First-principles data

Calculations on a free-standing (110) slab of monoclinic (P21/c) Hf0.5Zr0.5O2 with 8 cation layers (Hf/Zr alternating plane by plane, εxx = εyy = +3%, unpassivated) with one-shot HSE06 on r²SCAN+rVV10 orbitals and geometries (remark: not checked against measurements; the k-mesh can miss a band edge) yield an electron affinity (EA) based on the bulk conduction band edge, averaged over the top and bottom surfaces of 1.32 eV.

Calculations on a free-standing (101) film of 5 cation layers cut from tetragonal (P42/nmc) HfO2 (indexed on a 3.6 × 3.6 × 5.2 Å cell, with 2 × (O replaced by NH) on each face per 45 Å² cell) with one-shot HSE06 on r²SCAN+rVV10 orbitals and geometries (remark: not checked against measurements; it may have no barrier to the lower form; sensitive to the arrangement of H; only metastable; the k-mesh can miss a band edge) yield an electron affinity (EA) based on the bulk conduction band edge, averaged over the top and bottom surfaces of 1.06 eV.